- Co$_2$Sb$_3$ [R-3c]: DFT (LDA) density of states within about 0.2 eV of the Fermi level 0.806 states/eV per atom